LaMgCuIn (F-43m); r2SCAN; modulus of elasticity in shear 20.5 GPa; elastic modulus (E) 54.9 GPa; Poisson's ratio (μ) 0.34; ρ 6.03 g/cm3; bulk modulus 57.8 GPa; universal anisotropy index (5G_V/G$_R$ + K$_V$/K$_R$ − 6) 0.06